First-principles data

the Mn-Fe-Pt-Ni compound MnFe₂PtNi₂ (No. 99) was studied in PET-OMat-S (machine-learned potential) (remark: not the ground state), where its formation energy equals -0.1 eV atom⁻¹.

AuAlS₂ (gold aluminum sulfide) (No. 72) was studied in vdW-DF2, where its formation energy equals -1.0 eV atom⁻¹.

Within TPSS, Ca₃MgNb₂N₆ (calcium magnesium niobium nitride) (No. 1) is found to have a formation energy of -1.2 eV atom⁻¹.

Within DFT (r2SCAN), the Au-Cu-Al compound Au₇CuAl₂ (No. 139) is found to have a formation energy of -0.2 eV atom⁻¹.